First-principles data

formula & symmetry & case & functional & remark & energy of formation [eV] \\
\hline
PdCoO$_3$ & R-3 & V$_{O}$ (q = 0), 40-atom simulation cell, with respect to the elemental phases & SCAN+rVV10 & doubtful: it includes the strain energy of another functional's geometry & 2.14 \\
ZrSnS2Se2 & Cc & neutral S vacancy (3-fold site), 24-atom cell, from the pure elements & r2SCAN & - & 1.51 \\
Cu$_2$NaH$_2$Se$_2$O$_{10}$ & C2/m & V$_{O}$ (q = 0) (site 1 of 4), 34-atom simulation cell, with respect to the elemental phases & PBEsol & doubtful & 2.85 \\
Ba$_4$NaB$_3$N$_6$ & Im-3m & N$_{i}$ (q = 0), 28-atom simulation cell, with respect to the elemental phases & r²SCAN+D3(BJ)-ATM & - & 2.31 \\
AlGa$_4$In$_2$As$_7$ & R3m & Al$_{Ga}$ (q = 0) (site 1 of 4), 56-atom simulation cell, with respect to the elemental phases & r2SCAN & - & -0.35 \\
CuAlF6 & R-3 & neutral H interstitial, 32-atom cell, from the pure elements & BLYP & - & -2.06 \\
NiIr$_3$La$_2$P$_4$ & P-4m2 & V$_{La}$ (q = 0), 40-atom simulation cell, with respect to the elemental phases & HSE06 & doubtful: it includes the strain energy of another functional's geometry & 5.45 \\
PtIr$_5$W$_2$ & Amm2 & V$_{W}$ (q = 0) (site 2 of 2), 32-atom simulation cell, with respect to the elemental phases & LDA & doubtful: it includes the strain energy of another functional's geometry & 2.51 \\
Ga$_6$InAs$_7$ & I-4m2 & In$_{As}$ (q = 0) (site 1 of 4), 28-atom simulation cell, with respect to the elemental phases & PBEsol & - & 2.26 \\
La$_2$RbCsO$_4$ & P-6m2 & Rb$_{Cs}$ (q = 0), 32-atom simulation cell, with respect to the elemental phases & r²SCAN+D4 & - & -0.03 \\
Sn$_3$CuAu$_2$ & P312 & Cu$_{Au}$ (q = 0) (next to 2 Cu and 6 Sn), 36-atom simulation cell, with respect to the elemental phases & vdW-DF & doubtful: it includes the strain energy of another functional's geometry & -0.27 \\
InPd$_3$ & P6$_3$/mmc & V$_{Pd}$ (q = 0), supercell of 24 atoms, under palladium-rich conditions & r2SCAN & - & 1.06 \\
Ca3Au2Ga7 & C2/m & neutral Ga-on-Au antisite, 36-atom cell, from the pure elements & r2SCAN & - & 0.62 \\
La2Pd3AuGa4 & P-4m2 & neutral Au-on-La antisite, 30-atom cell, from the pure elements & PBEsol & - & 3.18 \\
CuGaSn3O8 & Cm & neutral O vacancy (site 6 of 6), 26-atom cell, from the pure elements & HSE06 & doubtful: it includes the strain energy of another functional's geometry & 3.82 \\
Cs$_4$HCl$_2$Br & P2/m & V$_{Cl}$ (q = 0) (site 2 of 2), 32-atom simulation cell, with respect to the elemental phases & HSE06 & doubtful: it includes the strain energy of another functional's geometry & 4.48 \\
CuIr$_4$La$_2$Si$_3$ & P-4m2 & O$_{i}$ (q = 0), 30-atom simulation cell, with respect to the elemental phases & r2SCAN & - & -2.28 \\
Ga$_5$InN$_5$As & Cm & V$_{N}$ (q = 0) (site 4 of 5), 36-atom simulation cell, with respect to the elemental phases & PBEsol & - & 1.37 \\
RuAuZn2 & P4/mmm & neutral Au vacancy, 32-atom cell, from the pure elements & PET-MAD-S 1.6 (machine-learned potential) & - & 1.19 \\
PtRuTa$_2$ & I4/mmm & Pt$_{Ta}$ (q = 0), 32-atom simulation cell, with respect to the elemental phases & r²SCAN+SOC & doubtful: it includes the strain energy of another functional's geometry & -0.43 \\
In4Al4P7As & Pm & neutral Al vacancy (site 4 of 4), 32-atom cell, from the pure elements & PET-OMat-S (machine-learned potential) & - & 4.20 \\
Ca5TaN4F2 & Amm2 & neutral Ca vacancy (5-fold site), 36-atom cell, from the pure elements & HSE06 & doubtful: it includes the strain energy of another functional's geometry & -1.11 \\
Ga$_6$RhSr & P4/mmm & V$_{Rh}$ (q = 0), 32-atom simulation cell, with respect to the elemental phases & LDA & doubtful: it includes the strain energy of another functional's geometry & 2.40 \\
Nb$_2$Hf$_2$CN$_3$ & P4/mmm & V$_{N}$ (q = 0) (next to 4 Hf and 2 Nb), 32-atom simulation cell, with respect to the elemental phases & GAM & doubtful: it includes the strain energy of another functional's geometry & 0.92 \\
W$_3$Ta$_2$S$_9$Se & R3m & V$_{S}$ (q = 0) (site 7 of 9), 45-atom simulation cell, with respect to the elemental phases & MACE-MPA-0 (machine-learned potential) & doubtful: it includes the strain energy of another functional's geometry & 2.44 \\
Ni$_3$Pd$_4$Co$_2$Fe$_3$ & Pmm2 & Pd$_{Co}$ (q = 0) (next to 2 Co, 4 Fe and 6 Pd), 48-atom simulation cell, with respect to the elemental phases & N12 & doubtful: it includes the strain energy of another functional's geometry & -0.24 \\
IrCoCu2Al6 & P3m1 & neutral Co-on-Al antisite (next to 6 Al, 3 Co and 3 Cu), 40-atom cell, from the pure elements & MACE-MPA-0 (machine-learned potential) & - & 1.58 \\
TiHf$_2$S$_5$Se & - & Se$_{S}$ (q = 0) (site 2 of 5) in a sheet, 27-atom simulation cell, with respect to the elemental phases & HSE06 & doubtful: it includes the strain energy of another functional's geometry & 0.28 \\
Mg2Sc2Cu & I4/mmm & neutral Mg vacancy, 25-atom cell, from the pure elements & PET-MAD-S 1.6 (machine-learned potential) & - & 1.29 \\
GaYF$_6$ & Fm-3m & V$_{F}$ (q = 0), 32-atom simulation cell, with respect to the elemental phases & HSE06 & doubtful: it includes the strain energy of another functional's geometry & 6.13 \\
Ni$_4$HfSi$_2$ & P4$_2$/mnm & Ni$_{Si}$ (q = 0), 28-atom simulation cell, with respect to the elemental phases & AM05 & doubtful: it includes the strain energy of another functional's geometry & 2.28 \\
Zr$_3$S$_2$Se$_4$ & - & V$_{Zr}$ (q = 0) (next to 4 S and 2 Se) in a sheet, 27-atom simulation cell, with respect to the elemental phases & LDA & doubtful: it includes the strain energy of another functional's geometry & 6.44 \\